formula & case & functional & remark & ¹⁷O quadrupolar coupling constant C_Q [MHz] \\
\hline
InGaZnO$_4$ in the amorphous phase & O atom (bonded to 2 In, 1 Ga and 1 Zn; 3.24 Å from the defect) at interstitial H (charge -1; as a hydroxyl; nearest metals Zn at 2.4 Å, Zn at 2.5 Å, In at 2.6 Å, Zn at 3.0 Å and Ga at 3.4 Å) & LAK on r2SCAN geometries & such values missed their lab check; a learned potential made the glass; metals trap two of the electrons, and in HSE06 such forms are almost never as stable as charge +1; the sign means little, as η is near 1 & -2.25 \\